Calculated properties

| compound | symmetry | case | method | remark | maximum change in position of a host atom [angstrom] |
|---|---|---|---|---|---|
| cobalt nickel germanide (CoNi6Ge4) | P3m1, No. 156 | neutral interstitial Ge (Ge_i), 33-atom supercell | DFT (r2SCAN) | - | 2.289 |
| K3NaP2O6F2 | P-3m1 | neutral F interstitial, 42-atom cell | DFT (r2SCAN) | - | 1.967 |
| La8SiBi5 | I-4 | neutral He interstitial, 28-atom cell | DFT (r2SCAN) | - | 0.090 |
| Mg-Bi compound Mg4Bi3 | I-43d, No. 220 | neutral interstitial C (C_i), 28-atom supercell | DFT (r2SCAN) | - | 1.223 |
| lead selenide (PbSe) | P-3m1, No. 164 | neutral Se-site vacancy (V_Se), 36-atom supercell | DFT (r2SCAN) | doubtful: the cells may differ in a second way, such as a distortion that only some of them made, so their differences needn't come from the stated change | 0.258 |
| TlSbSe2 | P1, No. 1 | neutral Se-site vacancy (V_Se) (site 3 of 4), 32-atom supercell | DFT (PBEsol) | - | 0.457 |
| In5P3AsSb | Cm, No. 8 | neutral interstitial O (O_i), 30-atom supercell | hybrid DFT (HSE06) | - | 0.604 |
| cobalt selenide (Co5Se8) | I-4m2, No. 119 | neutral interstitial H (H_i), 26-atom supercell | DFT (r2SCAN) | - | 0.143 |
| MgZr2Pt2 | P4/mbm | neutral H interstitial, 30-atom cell | DFT (r2SCAN) | - | 0.236 |
| Sb3AsTe3 | C2/m, No. 12 | neutral interstitial Li (Li_i), 42-atom supercell | r2SCAN+D3(BJ) | - | 0.166 |
| Hf3Sn2Se5Te5 | P1 | neutral Se interstitial, 30-atom cell | r2SCAN+D3(BJ) | - | 2.600 |
| C3Se2Cl4 | P2_1/m, No. 11 | neutral Se-site vacancy (V_Se), 36-atom supercell | r2SCAN+D3(BJ) | - | 2.332 |
| Mo-Ag compound Mo7Ag | P4/mmm, No. 123 | neutral interstitial B (B_i), 32-atom supercell | DFT (r2SCAN) | - | 0.459 |
| ZrCs2Br5I | I4mm, No. 107 | neutral interstitial Li (Li_i), 36-atom supercell | DFT (r2SCAN) | - | 0.082 |
| potassium sodium iridium chloride (K2NaIrCl6) | I4/m, No. 87 | neutral interstitial H (H_i), 30-atom supercell | DFT (r2SCAN) | - | 0.908 |
| CsGeO6I | P312 | neutral H interstitial, 27-atom cell | DFT (r2SCAN) | - | 0.436 |
| MnCo2Ga4 | P4/mmm | neutral B interstitial, 28-atom cell | DFT (r2SCAN) | - | 0.869 |
| RhSi2 | Cmce | neutral Si interstitial, 48-atom cell | DFT (r2SCAN) | - | 2.350 |
| BaLaAuTe3 | P21/m | neutral Au-on-Te antisite (next to 1 Au), 24-atom cell | DFT (PBEsol) | - | 0.760 |
| Al4P2AsSb | P3m1, No. 156 | neutral interstitial P (P_i), 72-atom supercell | DFT (r2SCAN) | - | 1.540 |
| SnSi9 | I-4 | neutral Sn interstitial, 30-atom cell | DFT (r2SCAN) | - | 2.132 |
| RuK2O2F4 | C2/m, No. 12 | neutral interstitial H (H_i), 36-atom supercell | DFT (r2SCAN) | - | 0.187 |
| aluminum germanide (Al5Ge) | Cmmm, No. 65 | neutral interstitial B (B_i), 36-atom supercell | DFT (r2SCAN) | - | 0.165 |
| Nb-W compound Nb11W | Immm, No. 71 | neutral Nb-site vacancy (V_Nb) (site 5 of 5), 36-atom supercell | DFT (r2SCAN) | - | 0.192 |